First-principles data

compound	space group	system	functional	vacuum work function [eV]
orthorhombic ruthenium diboride(100) slab	-	10.0 Å thick film	r2SCAN meta-GGA	5.00
W3Ge2Si4	C2/m	(001) surface, 13.5 Å film	DFT (PBE)	4.12
Mo1 N2 Ta1(10-10) slab	No. 164	5.0 Å thick film	DFT (PBE)	4.56
Au1 Cu2 Sn1(001) slab	No. 63	4.4 Å thick film	PBE+D3(BJ)	4.26
ordered NiGe0.5Si0.5(010) slab	No. 11	3.4 Å thick film	optB86b-vdW	4.67
copper dibromide (CuBr2)	No. 12	free-standing 2D crystal, thickness of 4 layers	r2SCAN meta-GGA	6.17
molybdenum tetraphosphide (MoP4)	No. 15	(001) surface, 5.4 Å thick film	DFT (PBEsol)	5.05
AuCu3Sn4	C2/m	(010) surface, 10.7 Å film	DFT (PBE)	4.27
Au5 Cu1 Sn6(10-10) slab	No. 164	11.4 Å thick film	optB88-vdW	4.31
Ba1 P1 Se3(010) slab	No. 14	4.1 Å thick film	PW91	4.45
Mo1 S10 Ta4	No. 8	free-standing 2D crystal, 1 ML	PBE+D3(BJ)	5.85
Ir1 Rh5	-	(100) surface slab, slab thickness ca. 13 Å, Miller indices {111} referred to the underlying cubic lattice	DFT (PBE)	5.09